Computed values

r2SCAN run on orthorhombic Ag3NbS2Se2 (Cmm2), Sn-on-Nb substitution (SnNb), 1 out of 4 finished: a-axis lattice constant = 8.533 Å, unit cell dimension b = 8.922 Å, lattice parameter c = 6.173 Å, average distance from the dopant site to its 4 nearest neighbors = 2.478 Å, volume change per atom = 2.846 %
MACE-MPA-0 (machine-learned potential) run on tetragonal PbCd2HgSe4 (I-42m) finished: bulk modulus = 34 GPa
GAM run on D019 Fe3Ga, (10-10) face, 4.4 Å thick finished: D(E) averaged from about 0.2 eV below to about 0.2 eV above EF = 0.709 states/eV per atom, spin polarisation in the vicinity of the Fermi level = -49.72 %, maximum atom-resolved spin moment = 2.671 μB
HISS run on DyNi2Si2 (I4/mmm) finished: net magnetization = 1.04 Bohr magnetons per atom
SOGGA run on monoclinic TiV5 (P2/m) finished: D(E) averaged from about 0.4 eV below to about 0.4 eV above EF = 1.634 states/eV per atom
PBEsol run on monoclinic Mn2Fe (C2/m), (100) face, 13.0 Å thick (remark: doubtful) finished: work function = 4.39 eV
optPBE-vdW run on orthorhombic PrNiGe2 (Cmcm), (001) face, 4.2 Å thick finished: net magnetization = 0.64 Bohr magnetons per atom
r2SCAN run on orthorhombic Sr2Au3Zn4Al (C222), Ag-on-Au substitution (AgAu) (5-fold site), 1 out of 9 (remark: doubtful: the cells may differ in a second way, such as a distortion that only some of them made, so their differences needn't come from the stated change) finished: D(E) averaged from about 0.4 eV below to about 0.4 eV above EF = 0.420 states/eV per atom